Simulation summary

* α-cristobalite SiO2(101) terminated by 4.9 non-geminal single silanol groups per nm², reaction O-Mo(NtBu)2(NMe2)* + NH3 → O-Mo(NtBu)2(NH2)* + HNMe2 (co-reactant's ligand exchange; following O-H* + Mo(NtBu)2(NMe2)2 → O-Mo(NtBu)2(NMe2)* + HNMe2; the grafted Mo is bonded to one O of the surface), periodic surface cell, 1.63 nm²: transition-state theory on rev-vdW-DF2//r²SCAN+rVV10 (remark: r2SCAN+rVV10 missed its lab check on barriers; a higher saddle may lie on the way; a lower path may exist) base-10 logarithm of the per-site rate (s⁻¹, per free site) of barrier crossing from the gas at 1 Torr and 100 °C -4.7, base-10 logarithm of the per-site rate (s⁻¹, per free site) of barrier crossing from the gas at 1 Torr and 200 °C -3.3, base-10 logarithm of the per-site rate (s⁻¹, per free site) of barrier crossing from the gas at 1 Torr and 300 °C -2.4, base-10 logarithm of the per-site rate (s⁻¹, per free site) of barrier crossing from the gas at 1 Torr and 400 °C -1.7, log k (base 10, s⁻¹) referenced to the adsorbed state, T = 100 °C -2.0, log k (base 10, s⁻¹) referenced to the adsorbed state, T = 200 °C 0.9
* otherwise H-saturated Si(001)(2×1), reaction SbH3(g) → SbH2* + H* (dissociative adsorption) at the two atoms of one dimer (bare Si and bare Si), periodic surface cell, 2.36 nm²: transition-state theory on RPBE//r²SCAN+rVV10 (remark: r2SCAN+rVV10 missed its lab check on barriers) base-10 logarithm of the per-site rate (s⁻¹, per free site) of barrier crossing from the gas at 1 Torr and 400 °C 0.9, base-10 logarithm of the per-site rate (s⁻¹, per free site) of barrier crossing from the gas at 1 Torr and 600 °C 1.4, base-10 logarithm of the per-site rate (s⁻¹, per free site) of barrier crossing from the gas at 1 Torr and 800 °C 1.7, base-10 logarithm of the per-site rate (s⁻¹, per free site) of barrier crossing from the gas at 1 Torr and 1000 °C 2.0, log k (base 10, s⁻¹) referenced to the adsorbed state, T = 400 °C 10.0